monoclinic HfO2, nickel incorporated on the hafnium sublattice, total spin moment of 2 μB in the -2 charge state and 1 μB in the -3 charge state | DFT (r2SCAN) (remark: the carrier changes its orbital on the way; one vibration describes it poorly; from an extrapolated curve; such barriers missed their lab check, and real ones can be far lower) | ΔE_b for electron capture, q = -2 (classical, from potential energy curves along the configuration coordinate) 0.49 eV | ΔE_b for e⁻ capture (Marcus), initial charge state -2 0.34 eV